{"formula": "Si", "case": "substitutional N impurity, charge 0, C3v symmetry, local vibrational mode: the only one, 2-fold degenerate", "xc": "HSE06 at r2SCAN's lattice", "harmonic vibrational frequency (64-site supercell, single k-point) [cm⁻¹]": 673}
{"formula": "HfTe3", "sg": "No. 11", "case": "r2SCAN structure, axes b < a < c", "xc": "r2SCAN + SOC", "remark": "without dispersion, so weakly bound layers or chains may lie too far apart", "resistivity × mean free path (constant MFP, based on direction-averaged conductivity) [×10⁻¹⁶ Ω m²]": 35.4}
{"formula": "amorphous In-Ga-Zn oxide (In:Ga:Zn = 2:3:1)", "case": "O atom (bonded to 3 Ga; 3.78 Å from the defect) at interstitial H (charge +1; as a hydroxyl; nearest metals Ga at 2.4 Å, In at 2.6 Å, In at 2.9 Å, Zn at 3.0 Å and Ga at 3.1 Å)", "xc": "DFT (r2SCAN)", "remark": "not checked against measurements; a learned potential made the glass; includes a lasting rearrangement of the glass; without the cell's charged background, about 0.2 eV higher per unit of positive charge; with the core hole its sign may differ", "initial-state O 1s core-level shift (CLS) from the mean O binding energy in the defect-free film [eV]": 0.23, "defect-induced initial-state shift in the O 1s binding energy of the same atom [eV]": 0.27}
{"formula": "reaction (SiH3)2O(g) + e⁻ → SiH2(OSiH3)⁺(g) + H⁻(g) + e⁻", "xc": "CCSD(T)//ωB97X-D3(BJ)", "remark": "not checked against measurements", "thermochemical threshold at 0 K [eV]": 10.28}
{"formula": "RuCl(OH)⁻(g) → Ru(OH)⁻(g) + Cl(g)", "xc": "ωB97M-V//ωB97X-D3(BJ)", "remark": "not checked against measurements; a ground state's spin is unsure", "ΔE_diss(0 K) [eV]": 5.40}
{"formula": "rhombohedral YOF", "sg": "No. 166", "case": "Cu substitutional on Y", "xc": "hybrid DFT (HSE06)", "remark": "this charge state isn't settled", "d_min(Cu–O), q = -2 [Å]": 1.95, "distance of the Cu atom from the lattice site, charge -2 [Å]": 0.86, "d_min(Cu–O), q = -4 [Å]": 1.93, "distance of the Cu atom from the lattice site, charge -4 [Å]": 0.86}
{"formula": "8-layer 3R-WSe2 (AbA BcB CaC AbA BcB CaC AbA BcB)", "case": "sites lettered from the bottom, anions in capitals", "xc": "rev-vdW-DF2 with spin-orbit coupling", "remark": "not checked against measurements", "contribution of layer 6 from the bottom to the valence band maximum [%]": 0.00, "contribution of layer 7 from the bottom to the valence band maximum [%]": 1, "contribution of layer 8 from the bottom to the valence band maximum [%]": 99, "EC − E_vac,top at 0.56 of the Γ→K path [eV]": -4.409, "CBM weight on layer 1 from the bottom [%]": 27, "CBM weight on layer 2 from the bottom [%]": 38}
{"formula": "Si2H6 adsorbed on the α-cristobalite SiO2 (101) surface with 2.4 OSiMe3 nm⁻² and 2.4 OH nm⁻²", "case": "coverage 0.61 per nm², intact", "xc": "RPBE-D3//r2SCAN+rVV10", "remark": "not checked against measurements; one of several forms of this termination", "adsorbate binding energy Eb (more negative = stronger binding) [eV]": -0.32}
{"formula": "hydroxylated α-Al2O3(0001) slab with 15.3 bridging OH per nm² of surface", "case": "ordered monolayer of the silanetriol C10H7F17O3Si (O-H* + R-Si(OH)3 → O-Si(OH)2R* + H2O, R = 1H,1H,2H,2H-perfluorodecyl)", "xc": "optB88-vdW on rev-vdW-DF2 geometries", "remark": "this kind of calculation missed its lab check; the silanes aren't cross-linked", "optimal packing density in terms of energy per molecule, comparing 2.56 and 3.41 [molecules/nm²]": 2.56}
{"formula": "HBr* + O* → OH* + Br* on an Si-terminated Mo5Si3(110) slab", "xc": "harmonic transition-state theory on rev-vdW-DF2", "remark": "this method missed its lab check on barriers", "log10 k_fwd (s⁻¹ per site, unit coverages) at 200 °C": 11.7, "log10 k_fwd (s⁻¹ per site, unit coverages) at 300 °C": 11.8, "log10 k_fwd (s⁻¹ per site, unit coverages) at 400 °C": 11.9, "300 °C reverse rate constant per site at unit coverages, log10(k/s⁻¹)": 2.5}
{"formula": "solid Sn(C6H6NSe)(Me)2Cl (C6H6NSe has SMILES Cc1cccnc1[Se-])", "case": "molecular crystal, space group P21/c, 4 formula units per primitive cell", "xc": "rev-vdW-DF2", "density [g cm⁻³]": 2.064, "unique-axis cell parameter [Å]": 9.897}
{"formula": "F-43m InAs host with germanium incorporated at 3.7% of the arsenic lattice positions (6.6×10²⁰ cm⁻³)", "case": "periodic array of neutral dopants, at the undoped r2SCAN+rVV10 lattice, no spin-orbit coupling", "xc": "TASK on r2SCAN geometries", "remark": "not checked against measurements", "VBM position above EF [eV]": 0.204, "depth of EF below the CB edge [eV]": 0.804}
{"formula": "amorphous InGaO_x (In/Ga = 1/2)", "case": "O atom (bonded to 1 In and 2 Ga; 1.80 Å from the defect) at interstitial H (charge +1; as a hydroxyl; nearest metals Ga at 2.3 Å, In at 2.5 Å, In at 2.5 Å, Ga at 2.7 Å and Ga at 2.9 Å)", "xc": "HSE06 on r2SCAN geometries", "remark": "such values missed their lab check; a learned potential made the glass", "oxygen-17 quadrupolar coupling C_Q [MHz]": -4.73}
{"formula": "an isolated pair of neutral He and Zn atoms", "case": "lowest electronic state found", "xc": "scalar-relativistic r2SCAN", "energy difference ΔE between the second-lowest and lowest electronic configurations found at a separation of 0.6 Å [eV]": 0.15, "energy difference ΔE between the second-lowest and lowest electronic configurations found at a separation of 0.7 Å [eV]": 0.47, "energy difference ΔE between the second-lowest and lowest electronic configurations found at a separation of 0.8 Å [eV]": 0.79}
{"formula": "Ru", "sg": "P63/mmc", "case": "randomly placed interstitial H atoms, 12.0 per 100 lattice sites", "xc": "r2SCAN on PBEsol geometries", "approximate Ru share of the projected DOS at the Fermi level [%]": 100, "approximate H share of the projected DOS at the Fermi level [%]": 0.0}
{"formula": "freestanding Hf0.5Zr0.5O2 membrane with (101) faces and 8 cation layers, derived from the polar oIII polymorph (Pca2_1)", "case": "polar axis c, Hf and Zr in alternate planes, with 3 × (O replaced by 2 F) on each face per 37 Å² cell", "xc": "one-shot HSE06 on r2SCAN+rVV10 orbitals and geometries", "remark": "not checked against measurements", "energy of the parent bulk crystal relative to the bulk monoclinic (P21/c) phase [meV per cation]": 66.1, "change in ionization potential relative to the bare film (from the bulk VBM, averaged over both surfaces) [eV]": 2.72}